the gas-phase dissociation ReO3H⁺ (rearranged) → ReO2H⁺ + O; ωB97M-V//ωB97X-D3(BJ) (remark: not checked against measurements); E_diss at 0 K: 6.21 eV
gas-phase reaction MoCl4 + SiH4 → MoHCl3 + SiH3Cl; transition-state theory on CCSD(T)//PBE0-D3(BJ) (remark: not checked against measurements; oxidative addition wasn't searched); log10(k′/s⁻¹), with k′ the pseudo-first-order rate constant at 100 Pa co-reactant and 200 °C: -7.4; log10(k′/s⁻¹), with k′ the pseudo-first-order rate constant at 100 Pa co-reactant and 300 °C: -5.5; log10(k′/s⁻¹), with k′ the pseudo-first-order rate constant at 100 Pa co-reactant and 400 °C: -4.1
I substituting for one Al atom in the top layer of Al/Ni-terminated NiAl(110), I shifts off the site during geometry optimization; rev-vdW-DF2 (remark: this method missed its lab check on pure metals; metastable, as the impurity lies lower away from the site); energy to replace one aluminum atom with iodine, referred to gaseous HI less half a molecule of H₂ and to solid aluminum: 0.44 eV; energy of segregation from the corresponding site 4.2 Å deep to this site (negative if favorable): -3.95 eV
halite-type Al₀.₈₃Sc₀.₁₇N with lanthanum replacing 2.08% of the host cations, σ = 0, single SQS configuration, Al₃₉Sc₈LaN₄₈; DFT-PBEsol (remark: not checked against measurements); a-axis lattice parameter: 4.171 Å
amorphous InGaZnO4 (cooled at 270 K/ps), O atom (bonded to 2 In and 1 Zn at 1.88 to 2.07 Å), defect-free, quenched sample 8; LAK on r2SCAN geometries (remark: such values missed their lab check; a learned potential made the glass); ¹⁷O quadrupole coupling C_Q (eQV_zz/h): 4.60 MHz
substitutional Cu at a lattice site 0.7 Å below the stepped Mo(321) surface; rev-vdW-DF2; vertical position of Cu above the clean surface's outermost atoms: -0.77 Å; Cu displacement from the ideal lattice site: 0.02 Å; minimum Cu–Mo interatomic distance: 2.62 Å; Bader charge on Cu: -0.36 e; maximum host-atom displacement: 0.08 Å
reaction Rh(EtCp)(cod)* → Rh(cyclo[CH2CH2CHCHCH2CHCHCH])(EtCp)* + H* on Rh(211), cod: 1,5-cyclooctadiene; harmonic transition-state theory on r2SCAN+rVV10//rev-vdW-DF2 (remark: the same calculation in rev-vdW-DF2 missed its lab check on barriers; the barrier may be far too high, as the path may not begin at the reactant's lowest pose; the slab's lower magnetic state isn't used); log10 of the rate constant of the forward reaction in s⁻¹ at 200 °C: 7.8; log10 of the rate constant of the forward reaction in s⁻¹ at 300 °C: 8.6; log10 of the rate constant of the forward reaction in s⁻¹ at 400 °C: 9.2; log10(k_rev/s⁻¹) at 300 °C, per site at unit coverages: -2.6; log10 of the reaction probability per incident gas molecule at 300 °C: 0.0
diamond cubic Si in Fd-3m, Ga on Si's site, charge -1; HSE06 (partly with r2SCAN force constants) + T-matrix (remark: not checked against measurements); frequency of resonant phonon scattering: 3.1 THz
methylated amorphous SiO2 (a model of SiOCH), with 2.8 Si-CH3 and 1.4 OH per nm², bis(ethylcyclopentadienyl)ruthenium adsorbed on a full inhibitor layer of butylphosphonic acid (bound by BuPO3H2 + OH* → PC4H10O3* + H2O; 0.7 per nm²), 1.45 nm² cell; transition-state theory on ωB97M-V//r2SCAN+rVV10 (remark: not checked against measurements; one patch of a glass that a learned potential made; the slab may have a lower form; with estimated vibrations); Arrhenius activation energy for molecular desorption (250 °C): 0.85 eV; log10(k_des/s⁻¹) for molecular desorption at 150 °C: 8.1; log10(k_des/s⁻¹) for molecular desorption at 250 °C: 10.0; log10(k_des/s⁻¹) for molecular desorption at 350 °C: 11.3
Cs single atom on pristine 1H-phase MoSe₂ monolayer, free-standing; RPBE on r2SCAN+rVV10 geometries (remark: the same calculation in r2SCAN+rVV10 missed its lab check); binding strength at the deepest site, measured from the isolated atom (positive if bound): 1.00 eV; relative energy of the permeation transition state (reference: isolated atom): 9.83 eV
adsorbate-free Ir(111), O atom (bonded to H and O, and to Ir of the surface) of intact adsorbed H2O2, adsorbed at a surface density of 0.98 × 10¹⁴ per cm²; r2SCAN ΔSCF on r2SCAN+rVV10 geometries (remark: at best metastable, as a reacted form is lower); O 1s binding energy (referenced to the Fermi level, calibrated to one measured line): 533.16 eV
amorphous Ga-Zn oxide (Ga:Zn = 2:1), H atom (of a hydroxyl; nearest O at 1.005 and 1.63 Å; its O has Ga at 1.90 Å (which has 4 O), Zn at 1.99 Å (4 O), Zn at 2.19 Å (4 O)) at interstitial H (charge -1; as a hydroxyl; nearest metals Ga at 2.4 Å, Zn at 2.4 Å, Ga at 2.7 Å, Ga at 2.9 Å and Ga at 2.9 Å); LAK on r2SCAN geometries (remark: such values missed their lab check, which had only other elements; a learned potential made the glass; metals trap two of the electrons, and in HSE06 such forms are almost never as stable as charge +1; includes a lasting rearrangement of the glass); ²H QCC (C_Q): 0.178 MHz; electric field gradient asymmetry parameter: 0.04
non-crystalline HfO₂ with 6.7 surface OH groups per square nanometer, reaction O-H* + HfCp(NMe2)3 → O-Hf(C5H5)(NMe2)2* + HNMe2 (HfCp(NMe2)3 = (cyclopentadienyl)tris(dimethylamido)hafnium) at a full inhibitor layer of butanethiol (bound by BuSH + OH* → C4H9S* + H2O; 3.3 per nm²), less one molecule per cell,, in-plane cell area 1.19 nm²; r2SCAN+rVV10 (remark: an unconfirmed saddle; one patch of a glass that a learned potential made); reacting H–N bond distance at the saddle point: 1.31 Å; reacting Hf–O bond distance at the saddle point: 2.75 Å; reacting O–H bond distance at the saddle point: 1.19 Å; reacting Hf–N bond distance at the saddle point: 2.21 Å
the gas-phase protolysis AlH(CH3)2 + HCOOH → Al(HCOO)(CH3)2 + H2; ωB97X-D3(BJ); singlet TS entropy relative to isolated reactants (T = 298 K, p = 1 bar): -180.9 J/(mol K); zero-point energy of the singlet transition state relative to the separated reactants: -0.5 kJ mol⁻¹
Ge_Zr at the 180° domain wall on (010) in polar orthorhombic ZrO₂ (space group Pca2_1), opposite tetragonal-mode signs in the two domains, no polar-layer offset (locally Pbca), q = 0, defect at nonpolar parent coordinates (0, 0, 0), 54 Å² of DW per defect, DW motion with O crossing the cation plane; HSE06 on r2SCAN+rVV10 geometries (remark: not checked against measurements); barrier to the wall stepping through the defect in the more favourable direction: 0.511 eV; activation energy for the domain wall to step through the defect (harder direction): 1.013 eV; highest overall energy barrier for domain-wall motion past the defect in the easier direction: 1.269 eV; ΔE_barrier for the DW to pass the defect, overall, harder direction: 1.269 eV; domain-wall motion barrier without the defect, for the same wall area: 0.768 eV
bare TiN(100) slab, reaction [C6H5S]* + Ru(tmm)(CO)3 → [C6H5S]Ru(tmm)(CO)2* + CO (Ru(tmm)(CO)3 = tricarbonyl(trimethylenemethane)ruthenium) at a full inhibitor layer of benzenethiol (bound by PhSH → C6H5S* + ½ H2; 2.8 per nm²), surface cell area 1.78 nm², p = 10 Pa; transition-state theory on rev-vdW-DF2//r2SCAN+rVV10 (remark: not checked against measurements; the separated products may be too high; with estimated vibrations); −k_B d ln k_des/d(1/T) of the gaseous product at 250 °C: 0.70 eV; log10 of the rate coefficient for desorption of the gaseous product in s⁻¹ at 250 °C: 9.0
gas-phase reaction Nb(OEt)5 → Nb(OEt)4 + OEt; PBE0-D3(BJ) (remark: not checked against measurements); bond dissociation enthalpy at 298 K: 356.8 kJ mol⁻¹; ΔS(298 K, 1 bar) for the reaction: 216 J/(mol K)
bare GaN(10-10) slab, etch step (*Cl)2(*N)GaCl → the surface without it + GaCl3(g) (GaCl3 leaving; once the site has reacted with 3 Cl2), A_cell = 0.99 nm²; HSE06-D3(BJ)//r2SCAN+rVV10; theoretical band gap of the thin slab before the reaction step, including surface states: 2.33 eV; slab HOMO energy vs. vacuum before the reaction step: -6.49 eV; pre-reaction lowest unoccupied energy level of the slab with respect to vacuum: -4.17 eV; theoretical E_LUMO − E_HOMO of the reacted thin slab (surface states counted, any gas product removed): 2.52 eV; highest occupied eigenvalue of the reacted slab, referenced to the vacuum level, with no gas-phase products present: -5.87 eV; slab LUMO energy vs. vacuum after reaction, with any gas-phase product removed: -3.35 eV
the reaction 1/2 [NiCl2]2(g) + 6 SiH3Cl(g) → NiSi2(s) + 4 SiCl2(g) + 9 H2(g); RPBE//rev-vdW-DF2 (remark: this method missed its lab check, putting depositions too far uphill); electronic reaction energy ΔE_r: 2.18 eV; Gibbs reaction energy at 200 °C, all gases at 1 bar each: -1.82 eV; Gibbs reaction energy at 300 °C, all gases at 1 bar each: -2.55 eV; Gibbs reaction energy at 400 °C, all gases at 1 bar each: -3.29 eV
C interstitial at the coincidence-site-lattice interface between tetragonal WSi₂(110) and Ti-terminated TiN(111), minimum-energy site, areal solute density 1/0.71 nm⁻², commensurate 4:9 surface cells, θ = 0.2°, ε(TiN) = 1.2%, 0.4%; DFT-r2SCAN (remark: an idealized interface, with no sites tried inside the TiN); nearest Si neighbour distance from the C solute: 1.84 Å; nearest Ti neighbour distance from the C solute: 2.12 Å; nearest W neighbour distance from the C solute: 2.46 Å; net Bader charge of the C solute: -2.49 e; C solute Voronoi volume: 9.5 Å³
β-Si₃N₄(0001) with a mixed termination of 6.0 NH₂ nm⁻² and 6.0 NH nm⁻², etch step (*N)2ZrF2 + HCl(g) → (*N)ZrClF2 + *NH (HCl breaking the Zr-N back bond; once the site has reacted with 1 HF; Zr in place of the reacting Si atom; the site also has a dative bond to *NH; the site also has a dative bond to *NH2), A_cell = 1.50 nm²; RPBE//r2SCAN+rVV10 (remark: not checked against measurements; other bonds change too); reaction energy at the most favourable site found (product relative to separated reactants): -0.98 eV
Cl_S in free-standing monolayer 1T-ZrS₂; r2SCAN+rVV10 + SOC (remark: a shallow level, mostly set by the cell's size; depends on the cell's size; such values missed their lab check); charge-state transition level (1+/0) referenced to the VBM: 1.29 eV; donor ionization energy (1+/0): 0.20 eV; vacuum-referenced (+1/0) charge transition level: -5.47 eV
gas-phase addition Nb((CH3)3CN)(N(CH3)2)3 + HCl → Nb((CH3)3CNH)(N(CH3)2)3Cl; ωB97X-D3(BJ); H–Cl distance in the product (broken bond): 2.51 Å; MBO(H···Cl) for the cleaved bond in the product: 0.00; d(Nb–Cl) of the new bond in the product: 2.50 Å; product Mayer bond order for the newly created Nb–Cl bond: 0.97; d(H–N) of the new bond in the product: 1.01 Å; product Mayer bond order for the newly created H–N bond: 0.91
reaction 2 Rh(acac)(CO)2(g) + 11 AlH3(N(CH3)3)(g) → Rh2Al9(s) + 2 AlH2(acac)(g) + 11 N(CH3)3(g) + 4 CO(g) + 29/2 H2(g), acac: acetylacetonate; optB88-vdW//rev-vdW-DF2 (remark: this method missed its lab check, putting depositions too far uphill); electronic reaction energy ΔE_r: -3.66 eV; Gibbs reaction energy at 200 °C, all gases at 1 bar each: -15.39 eV; Gibbs reaction energy at 300 °C, all gases at 1 bar each: -17.64 eV; Gibbs reaction energy at 400 °C, all gases at 1 bar each: -19.91 eV
a free-standing (101) film of 12 cation layers cut from polar orthorhombic (Pca21) Hf0.5Zr0.5O2, polar axis c, Hf and Zr in alternate planes, 1×2 cell, with 1 × (O²⁻ added on the positive face and O²⁻ taken off on the negative face) per 74 Å² cell; LDA on r2SCAN+rVV10 geometries (remark: not checked against measurements); E_surf (mean of both faces): 1.95 J/m²; energy with respect to the bulk monoclinic (P21/c) phase: 416.3 meV per cation; bulk energy difference ΔE, parent phase minus monoclinic (P21/c) phase: 43.3 meV per cation; per-pair energy of adding charges to the surfaces of the bare film (negative means energetically favourable): -2.118 eV; vacuum level offset ΔE_vac (positive polar face minus negative polar face): 0.84 eV
MoCl₅(ads) on bare α-phase Al₂O₃(0001), non-dissociative adsorption, θ = 0.73 nm⁻²; r2SCAN+rVV10 (remark: partly dissociated, with a bond stretched by over 18%; at best metastable, as a reacted form is lower in r2SCAN+rVV10; a bond of the surface opens); adsorbate net charge from Bader analysis: -0.69 e; adsorption-induced vacuum level shift: 0.46 eV; absolute value of the Hirshfeld magnetic moment on the adsorbate: 1.05 μ_B
gas-phase dissociative ionization e⁻ + AlPhCl → AlCl⁺ + Ph + 2 e⁻; B2GP-PLYP-D3(BJ)//ωB97X-D3(BJ) (remark: not checked against measurements); thermodynamic threshold energy at 0 K: 11.12 eV
porous organosilicate glass (SiCOH) with two methyl groups to three Si (modelled as Si27C18O45H54), one Ne atom, at one cell's lowest site, centred 2.98 Å from the nearest atom of the undisturbed glass, closest contact Ne to H 2.98 Å; PBE0-D3(BJ) on r2SCAN+rVV10 geometries (remark: not checked against measurements; the glass is a bond-switching model); gas insertion energy E_ins (w.r.t. the free gas, negative for binding): -0.05 eV
amorphous In-Ga-Zn-O (In:Ga:Zn = 2:1:1), O atom (bonded to 2 In, 1 Ga and 1 Zn; 3.26 Å from the defect) at an O vacancy holding two H (charge +2; as one H on metal and a hydroxyl; the missing O was bonded to 1 In, 1 Ga and 1 Zn; nearest metals Ga at 1.8 Å, Zn at 2.1 Å, In at 2.1 Å, Ga at 3.0 Å and Zn at 3.6 Å); DFT-r2SCAN (remark: not checked against measurements; a learned potential made the glass; includes a lasting rearrangement of the glass; without the cell's charged background, about 0.2 eV higher per unit of positive charge; with the core hole its sign may differ); initial-state O 1s binding energy relative to the average for oxygen in the defect-free film: 0.10 eV; initial-state O 1s core-level binding energy shift relative to the same atom in the defect-free structure: -0.10 eV
clean platinum (111) surface, reaction [C4H9S]* + MoO2Cl2 → Cl* + [C4H9S]MoO2Cl at a full inhibitor layer of butanethiol (bound by BuSH → C4H9S* + ½ H2; 5.4 per nm²), less one molecule per cell,, in-plane cell area 1.67 nm²; optB88-vdW//r2SCAN+rVV10 (remark: not checked against measurements; the separated products may be too high); reaction energy from the separated reactants to the separated products: 1.44 eV
ionizing electron–Ba(OH)₂ collision in the gas phase that yields the Ba(OH) cation, a neutral OH fragment and 2 free electrons; CCSD(T)//ωB97X-D3(BJ) (remark: not checked against measurements); thermodynamic threshold energy at 0 K: 9.03 eV
reaction of Al(CH₃CH(CH₂)CH₃)3* with TiCl₄* to form Al(CH₃CH(CH₂)CH₃)3Cl* and TiCl₃* on Al-terminated Al₃Ti(110); harmonic transition-state theory on rev-vdW-DF2 (remark: this method missed its lab check on barriers; the saddle is only one stage's, and another may be higher; DFT didn't follow the whole path); 200 °C forward rate constant per site at unit coverages, log10(k/s⁻¹): -0.3; 300 °C forward rate constant per site at unit coverages, log10(k/s⁻¹): 2.2; 400 °C forward rate constant per site at unit coverages, log10(k/s⁻¹): 4.0; log10(k_rev/s⁻¹) at 300 °C, per site at unit coverages: 3.5